Simulation summary

With PBEsol+D3(BJ), we obtain for BiAs3Se3O4 [Amm2, no. 38] (remark: doubtful: it includes the strain energy of another functional's geometry) an energy of mixing from Bi4Se3O4 and As4Se3O4 in the Amm2 structure of 19.02 meV/atom.